DFT results

Formula & Space group & System & Theory & Remark & Result \\
\hline
C vacancy near the interface of SiO2 on 4H-SiC(11-20) & - & 3.8 Å into the 4H-SiC from interface 1, at a site bonded to 4 Si & HSE06 & one site in one model & net spin moment (charge state -1) 1 μB; shortest distance across the vacancy, Si-Si (charge state -1) 2.53 Å; largest Hirshfeld spin of one atom, on Si (charge state -1) 0.20 μB \\
amorphous HfO$_{2}$ with 6.7 OH/nm² & - & reaction O-H* + Ru(EtCp)(dmpd) → O-Ru(dmpd)* + EtCpH (Ru(EtCp)(dmpd) = (2,4-dimethylpentadienyl)(ethylcyclopentadienyl)ruthenium), 1.19 nm² cell & rev-vdW-DF2//r2SCAN+rVV10 & r2SCAN+rVV10 missed its lab check on barriers; crowded by its periodic images; one patch of a glass that a learned potential made & activation barrier (from the adsorbed state) 1.97 eV; transition-state energy (relative to the separated reactants) 0.82 eV \\
an O vacancy in amorphous In-Ga-Zn oxide (In:Ga:Zn = 3:1:2) & - & 168-atom sample no. 2 & HISS + transition-state theory with r2SCAN prefactors & a learned potential made the glass; not checked against measurements & log10 of the defect's diffusivity in cm²/s (at 100 °C, Fermi level at the conduction band minimum, with trapping at charge 0) -19.1; log10 of the defect's diffusivity in cm²/s (at 200 °C, Fermi level at the conduction band minimum, with trapping at charge 0) -15.3; log10 of the defect's diffusivity in cm²/s (at 300 °C, Fermi level at the conduction band minimum, with trapping at charge 0) -12.9; log10 of the defect's diffusivity in cm²/s (at 400 °C, Fermi level at the conduction band minimum, with trapping at charge 0) -11.3 \\
Hf-doped rutile TiO$_{2}$ (1 Hf replacing Ti in 8 formula units) & - & stress-free, space group C2/m & HSE06 on r2SCAN+rVV10 geometries & not checked against measurements & computed band gap 3.5 eV \\
freestanding (101)-oriented nonpolar Pbcn Hf$_{0.5}$Zr$_{0.5}$O$_{2}$ thin film with a thickness of 7 cation layers & - & indexed on a 4.9 × 5.7 × 5.2 Å cell, Hf and Zr in alternate planes, bare & HSE06 on r2SCAN+rVV10 geometries & not checked against measurements; the k-mesh can miss a band edge & ionisation energy (mean of both faces) 7.43 eV; electron affinity (mean of both faces) 2.06 eV; computed band gap (counting any surface states) 5.4 eV \\
InMe3 adsorbed on GaN(0001), with NH2 on three in four of the top Ga atoms and NH3 on the rest & - & coverage 0.95 per nm², intact & r2SCAN+rVV10 & the slab has an unscreened polarization field & shortest bond from adsorbate In to surface N 2.53 Å; largest change in In-C bond length on adsorption 0.020 Å \\
cubic In$_{3}$Mg & #221 & (111) top surface, current along [10-1], single crystal with fully diffuse surfaces & r2SCAN + a Boltzmann size-effect model & not checked against measurements; its bulk resistivity comes from a calculation that missed its lab check & square-wire resistivity at 295 K (5 nm wide) 25.0 μΩ cm; square-wire resistivity at 295 K (10 nm wide) 16.7 μΩ cm; square-wire resistivity at 295 K (20 nm wide) 12.3 μΩ cm \\
Ca5Au4 & P21/c & r2SCAN structure, axes c < a < b & r2SCAN with spin–orbit coupling + Boltzmann transport with a constant mean free path & the same calculation in r2SCAN missed its lab check & ordinary weak-field Hall coefficient at 295 K (negative if electron-like) (averaged over directions) 0.879 ×10⁻¹⁰ m³/C \\
4H-SiC & #186 & N$_\text{i}$-N$_\text{i}$ complex, 4H polytype, charge +1, spin 1/2, about C1 symmetry, nucleus: Si with 2 N at 1.67 to 1.73 Å and 3 C at 1.79 to 2.24 Å, 1.67 Å from the atom with the most spin & HSE06 & this charge is never the stable one; the isotropic part lacks core polarization & isotropic ²⁹Si hyperfine coupling a 23.3 MHz; axial ²⁹Si hyperfine coupling b (A∥ = a + 2b) -0.95 MHz \\
gas-phase reaction Fe(dmap)3 → Fe(dmap)2 + dmap & - & dmap: 1-dimethylamino-2-propoxo & a collision-limit estimate on r2SCAN-D4//PBE0-D3(BJ) & not checked against measurements; a ground state's spin is unsure & log10 of an upper bound on the high-pressure rate constant in s⁻¹ (200 °C) -7.8; log10 of an upper bound on the high-pressure rate constant in s⁻¹ (300 °C) -2.7; log10 of an upper bound on the high-pressure rate constant in s⁻¹ (400 °C) 0.9 \\
gaseous CH3CF2CH3 & - & name: 2,2-difluoropropane & binary-encounter-Bethe (BEB) theory on Hartree-Fock orbitals with an ωB97M-V threshold & not checked against measurements & electron-impact ionization rate coefficient (Maxwellian electrons, kT = 2 eV) 4.2e-17 m³/s; electron-impact ionization rate coefficient (Maxwellian electrons, kT = 3 eV) 5.6e-16 m³/s; electron-impact ionization rate coefficient (Maxwellian electrons, kT = 5 eV) 5.6e-15 m³/s; electron-impact ionization rate coefficient (Maxwellian electrons, kT = 10 eV) 4.1e-14 m³/s \\
near-interfacial V_O defect with one F atom added, a-HfO$_{2}$ on a-InGaZnO$_{4}$ & - & 1.0 Å into the amorphous InGaZnO4 from interface 1 & HSE06 & one site in one model; includes a wider rearrangement of the stack; a lower structure may be missing; not checked against measurements & binding energy (positive if bound) relative to interstitial F 5.0 Å into the amorphous InGaZnO4 (Fermi level at the VBM of amorphous InGaZnO4) 1.05 eV; binding energy (positive if bound) relative to interstitial F 5.0 Å into the amorphous InGaZnO4 (Fermi level at mid-gap of amorphous InGaZnO4) 1.05 eV; binding energy (positive if bound) relative to interstitial F 5.0 Å into the amorphous InGaZnO4 (Fermi level at the CBM of amorphous InGaZnO4) 1.05 eV \\
a-In–Ga–Zn–O with cation ratio In:Ga:Zn = 4:2:3 & - & O atom (bonded to 1 In, 1 Ga and 2 Zn at 1.89 to 2.20 Å), defect-free, quenched sample 1 & r2SCAN with semicore states & such values missed their lab check; a learned potential made the glass & quadrupole coupling C_Q of ¹⁷O 3.03 MHz \\
HF* + * → F* + H* on Si-terminated Mo$_{3}$Si(110), with * a surface site & - & - & optB88-vdW//rev-vdW-DF2 & the same calculation in rev-vdW-DF2 missed its lab check & activation barrier from the adsorbed reactant 0.35 eV; energy of the transition state relative to the gas-phase reactant 0.10 eV \\
bare MgO(100) & - & surface Mg atom (bonded to 5 O, and to N of the adsorbate; level with the adsorbate-free surface's top heavy atom) beside reacted trisilylamine (rearranged), coverage 0.71 per nm² & r2SCAN ΔSCF on r2SCAN+rVV10 geometries & its lab check passed, but had no case like this; its calibration, in a metal, may not carry over; other products may be lower & core-level Mg 2p3/2 binding energy (from the vacuum level of the adsorbate-free surface, calibrated to one measured line) 53.48 eV \\
gas-phase dissociation MoCl4(OtBu)⁻ → MoCl4 + OtBu⁻ & - & - & ωB97M-V//ωB97X-D3(BJ) & not checked against measurements & dissociation energy at 0 K 4.22 eV \\